formula  space group  functional  volume [Å³ per atom]
TiCrAsO$_6$  P$\bar{3}$1c, No. 163  r²SCAN+U  10
Ni$_3$Sc$_3$Si  C2/m, No. 12  r²SCAN  16
Na$_2$CuSe$_2$O$_8$  P$\bar{1}$, No. 2  r²SCAN+U  14
SnTeO4  Pnc2  r²SCAN  13
In$_2$ZnLa$_3$  P4/mmm, No. 123  r²SCAN  29
Fe$_4$OF$_6$  C2/c, No. 15  r²SCAN+U  12
SnCaRbCl$_5$  C2/c, No. 15  r²SCAN+rVV10  32
Al$_4$Ga$_2$Sr$_3$  P$\bar{6}$m2, No. 187  r²SCAN  27
SnMgBa  Pnma, No. 62  r²SCAN  32
Pt$_3$Pd$_3$Hf$_2$  Pmmm, No. 47  r²SCAN  16
Ag$_4$Ca$_2$Sr  Immm, No. 71  r²SCAN  27
Sr2Pt2Al  Fdd2  r²SCAN  24